zirconium disilicide (Cmcm), free-standing 3.22 nm thick (010) film, [100] transport at 300 K, 21 atomic layers, two Si-terminated surfaces with an as-cut outer Si–Zr interlayer distance of 2.14 Å by r²SCAN (remark: not checked against measurements) -> ballistic conductance per unit width for a Fermi level shift of -0.2 eV 15.2 G₀/nm, ballistic conductance per unit width for a Fermi level shift of -0.1 eV 14.7 G₀/nm, ballistic conductance per unit width for a Fermi level shift of +0.1 eV 15.1 G₀/nm, ballistic conductance per unit width for a Fermi level shift of +0.2 eV 17.3 G₀/nm
ScAl (Pm3̄m), free-standing 2.87 nm thick (100) film, 17 atomic planes, both outermost planes Al, [011] transport at 300 K by RPBE on rescaled r2SCAN geometries (remark: not checked against measurements) -> ballistic conductance per unit width for a Fermi level shift of -0.2 eV 16.4 G₀/nm, ballistic conductance per unit width for a Fermi level shift of -0.1 eV 15.8 G₀/nm, ballistic conductance per unit width for a Fermi level shift of +0.1 eV 14.3 G₀/nm, ballistic conductance per unit width for a Fermi level shift of +0.2 eV 14.9 G₀/nm
platinum silicide (Pnma), free-standing 1.45 nm thick (010) film, 8-layer slab at 300 K, current in the [100] direction by r²SCAN (remark: not checked against measurements) -> ballistic conductance per unit width for a Fermi level shift of -0.2 eV 7.88 G₀/nm, ballistic conductance per unit width for a Fermi level shift of -0.1 eV 7.75 G₀/nm, ballistic conductance per unit width for a Fermi level shift of +0.1 eV 8.23 G₀/nm, ballistic conductance per unit width for a Fermi level shift of +0.2 eV 7.27 G₀/nm
Al3Ir (P63/mmc), free-standing 0.43 nm thick (11-20) film, 2 atomic layers, 300 K, current along [1-100] by RPBE on rescaled r2SCAN geometries (remark: not checked against measurements) -> ballistic conductance normalised to width 2.62 G₀/nm, area-normalized ballistic conductance 0.471 ×10¹⁵ S/m², Sharvin conductance per unit area relative to the bulk value 1.85, (σ/τ)/(σ/τ)_bulk at equal constant τ 1.23
rhenium (P6₃/mmc), free-standing 1.34 nm thick (0001) film, 6-layer slab at 300 K, current in the [112̄0] direction by PBEsol + non-self-consistent spin-orbit coupling on rescaled r2SCAN geometries (remark: not checked against measurements) -> ballistic conductance per unit width for a Fermi level shift of -0.2 eV 21.8 G₀/nm, ballistic conductance per unit width for a Fermi level shift of -0.1 eV 21.2 G₀/nm, ballistic conductance per unit width for a Fermi level shift of +0.1 eV 17.1 G₀/nm, ballistic conductance per unit width for a Fermi level shift of +0.2 eV 16.0 G₀/nm
Ni (Fm-3m), free-standing 1.84 nm thick (110) film, 15 atomic layers, 300 K, current along [001] by r2SCAN on rescaled PBEsol geometries (remark: not checked against measurements) -> ballistic conductance per unit width for a Fermi level shift of -0.2 eV 29.1 G₀/nm, ballistic conductance per unit width for a Fermi level shift of -0.1 eV 30.2 G₀/nm, ballistic conductance per unit width for a Fermi level shift of +0.1 eV 30.2 G₀/nm, ballistic conductance per unit width for a Fermi level shift of +0.2 eV 29.9 G₀/nm
rhodium (Fm3̄m), free-standing 2.96 nm thick (110) film, 22-layer slab at 300 K, current in the [11̄0] direction by r²SCAN (remark: not checked against measurements; magnetic here, unlike the bulk, perhaps spuriously; functionals differ widely on its moments) -> ballistic conductance per unit width for a Fermi level shift of -0.2 eV 67.1 G₀/nm, ballistic conductance per unit width for a Fermi level shift of -0.1 eV 68.4 G₀/nm, ballistic conductance per unit width for a Fermi level shift of +0.1 eV 68.1 G₀/nm, ballistic conductance per unit width for a Fermi level shift of +0.2 eV 67.9 G₀/nm
Ru₂Al₃ (I4/mmm), free-standing 0.65 nm thick (110) film, 3-layer slab at 300 K, current in the [11̄1̄] direction by r²SCAN (remark: not checked against measurements) -> ballistic conductance per unit width for a Fermi level shift of -0.2 eV 3.62 G₀/nm, ballistic conductance per unit width for a Fermi level shift of -0.1 eV 4.30 G₀/nm, ballistic conductance per unit width for a Fermi level shift of +0.1 eV 4.30 G₀/nm, ballistic conductance per unit width for a Fermi level shift of +0.2 eV 4.10 G₀/nm
silver (Fm3̄m), free-standing 0.71 nm thick (111) film, 3 atomic planes, ordered array of 6.9 Cl adatoms per nm² on the upper surface, at 300 K, current flow in the [12̄1] direction by PBEsol on rescaled r2SCAN geometries (remark: not checked against measurements; the adsorbed atoms are so close that they probably repel and overlap) -> ballistic conductance normalised to width 7.53 G₀/nm, area-normalized ballistic conductance 0.831 ×10¹⁵ S/m², Sharvin conductance per unit area relative to the bulk value 0.939, (σ/τ)/(σ/τ)_bulk at equal constant τ 0.585, fraction of the adsorbate-free film's ballistic conductance along the same lattice direction 0.895
titanium (P6₃/mmc), free-standing 0.67 nm thick (10-11) film, 6-atomic-layer slab, Ti termination on both sides, each cut 0.37 Å above the adjacent layer, 300 K, current ∥ [112̄3̄] by PBEsol on rescaled r2SCAN geometries (remark: not checked against measurements; functionals differ widely on its moments) -> ballistic conductance normalised to width 3.77 G₀/nm, area-normalized ballistic conductance 0.441 ×10¹⁵ S/m², Sharvin conductance per unit area relative to the bulk value 0.619, (σ/τ)/(σ/τ)_bulk at equal constant τ 0.230, ballistic conductance fraction max(G↑, G↓)/(G↑ + G↓) 50 %
niobium arsenide (I4₁md), free-standing 0.68 nm thick (112) film, 6 atomic layers thick, different top and bottom surfaces, ordered adsorption of N (3.2 atoms/nm²) on the Nb-terminated top only, conduction along [11̄0] at 300 K by r²SCAN (remark: not checked against measurements; magnetic here, unlike the bulk, perhaps spuriously; functionals differ widely on its moments; very sensitive to the Fermi level) -> ballistic conductance per unit width for a Fermi level shift of -0.2 eV 1.61 G₀/nm, ballistic conductance per unit width for a Fermi level shift of -0.1 eV 1.34 G₀/nm, ballistic conductance per unit width for a Fermi level shift of +0.1 eV 1.32 G₀/nm, ballistic conductance per unit width for a Fermi level shift of +0.2 eV 2.01 G₀/nm
nickel monosilicide (Pnma), free-standing 1.28 nm thick (100) film, 20 atomic planes, both sides ending in Si 0.87 Å above the adjacent Ni plane as cut, ordered F overlayer adsorbed on the upper side at 5.4 atoms nm⁻², current in the [001] direction at 300 K by RPBE on rescaled r2SCAN geometries (remark: not checked against measurements) -> ballistic conductance normalised to width 5.21 G₀/nm, area-normalized ballistic conductance 0.311 ×10¹⁵ S/m², Sharvin conductance per unit area relative to the bulk value 0.635, (σ/τ)/(σ/τ)_bulk at equal constant τ 0.276, fraction of the adsorbate-free film's ballistic conductance along the same lattice direction 0.850